LiCo2IO6 (R3) was studied in PET-OMat-S (machine-learned potential), where its bulk modulus K equals 117 GPa. Within PBEsol, trigonal Pb₂SnS₃ (P3̄m1) is found to have a bulk modulus K of 60 GPa. orthorhombic FeMn₂Ge₃ (Cmmm) was studied in PET-OMat-S (machine-learned potential), where its bulk modulus K equals 134 GPa. monoclinic Ta₅Sb (P2/m) was studied in SevenNet-l3i5 (machine-learned potential) (remark: doubtful: it relaxed to a cell whose proportions differ from the given one's by over 8%), where its bulk modulus K equals 191 GPa.